First-principles data

At the r2SCAN level, glassy Al0.5Si0.42La0.08Ox (remark: a learned potential made the glass) shows an energy of formation of -3.076 eV per atom.
According to r2SCAN+D3, glassy Ge–As–Sb–Te–Se (18 at.% Ge, 27 at.% As, 11 at.% Sb, 36.1 at.% Te and 7.9 at.% Se) (remark: a learned potential made the glass) has an energy of formation of 0.0366 eV per atom.
According to r2SCAN+D3, glassy Ga–Ge–Si–Te (15 at.% Ga, 7 at.% Ge, 9 at.% Si and 69 at.% Te) (remark: a learned potential made the glass) has an energy of formation of -0.0713 eV per atom.
At the r2SCAN level, glassy Si0.52La0.48Ox (remark: a learned potential made the glass) shows an energy of formation of -3.348 eV per atom.
At the r2SCAN+D3 level, amorphous Ge27Sb25Te48 (remark: a learned potential made the glass) shows an energy of formation of 0.0356 eV per atom.
At the r2SCAN level, amorphous Si61Ta39 oxynitride with 34% N (remark: a learned potential made the glass) shows an energy of formation of -2.178 eV per atom.
At the r2SCAN+D3 level, glassy Si–As–Te (10 at.% Si, 14 at.% As and 76 at.% Te) (remark: a learned potential made the glass) shows an energy of formation of 0.0802 eV per atom.
At the r2SCAN+D3 level, amorphous Si18Se82 (remark: a learned potential made the glass) shows an energy of formation of -0.177 eV per atom.
According to r2SCAN+D3, glassy Ge–Si–Sb–S (18 at.% Ge, 9 at.% Si, 9 at.% Sb and 64 at.% S) (remark: a learned potential made the glass) has an energy of formation of -0.368 eV per atom.
According to r2SCAN, glassy Al0.61Si0.34Ti0.05Ox (remark: a learned potential made the glass) has an energy of formation of -3.038 eV per atom.
According to r2SCAN+D3, glassy Si–As–Sb–Te–Se (10 at.% Si, 24 at.% As, 12 at.% Sb, 42.7 at.% Te and 11.3 at.% Se) (remark: a learned potential made the glass) has an energy of formation of -0.00238 eV per atom.
According to r2SCAN, glassy Al-Si-La-O-N (cation ratio Al:Si:La = 50:38:12, N/(N+O) = 0.1) (remark: a learned potential made the glass) has an energy of formation of -2.917 eV per atom.